Computed values

Crystal  Method  Remark  Result
R-3m KLuS2(0001) on Cmcm Ta3N5(001)  r2SCAN+rVV10  -  work of separation 0.726 J/m²; shortest distance across 2.62 Å; interface dipole -3.23 eV
film of C49 ZrSi₂(010) on orthorhombic FeP₂(101)  r2SCAN+rVV10  -  shortest distance across 2.50 Å; interface dipole -1.57 eV
Fm-3m SrS(100) on P63cm GdInO3(10-10)  r2SCAN+rVV10 with HSE06 band edges  4f levels left out  valence offset (film less substrate) 0.971 eV; conduction offset (film less substrate) 0.847 eV
film of rhombohedral CuGaO₂(011̄2) on cubic CdS(110), coincidence cell 2  r2SCAN+rVV10  -  work of separation 0.545 J/m²; shortest distance across 2.32 Å; interface dipole -0.0570 eV